Calculated properties

* La4CuSi3 (#25): r2SCAN meta-GGA net magnetic moment μ 0.00 Bohr magnetons per atom
* Ca3Au4Al7 (#12): r2SCAN meta-GGA Drude plasma frequency 4.01 eV, root-mean-square Fermi velocity 5.84 ×10⁵ m/s, bulk resistivity × electron mean free path 19.4 ×10⁻¹⁶ Ω m², plasma frequency along the direction where it is lowest 2.95 eV, ωp,max 5.21 eV, ρ0λ along the best axis 12.3 ×10⁻¹⁶ Ω m²